Crystal	System	Functional	Remark	Result
adsorbate-free Ir(111)	surface Ir atom (bonded to 9 Ir, and to Cl of the adsorbate; level with the adsorbate-free surface's top heavy atom; one of 4 alike) beside reacted WOCl4 (split into Cl3OW (on Ir) and Cl (on Ir)), surface coverage 0.98 nm⁻²	r²SCAN on r²SCAN+rVV10 geometries	other products may be lower	Bader charge on Ir in the ground state 0.05 e; Bader charge on Ir in the core-hole state, including the charge of the hole -0.11 e; full span of initial-state Ir 4f7/2 XPS shifts within the set of like atoms (highest − lowest) 0.09 eV
single Ir atom on free-standing 1L 1H-MoS₂ with one S vacancy in the upper face at ε = +4% (biaxial tension)	adsorption geometry, approach from the underside	r²SCAN+rVV10	-	Bader charge on the Ir atom -0.39 e; local magnetic moment on the Ir atom from Hirshfeld partitioning 0.57 μ_B; net spin magnetization 1 μ_B; r_min(Ir–Mo) 2.50 Å